First-principles data

When V (110) on an Y₂O₃ (110) substrate is calculated with r²SCAN+rVV10 with HSE06 band edges, the Schottky barrier height for electrons is 1.41 eV.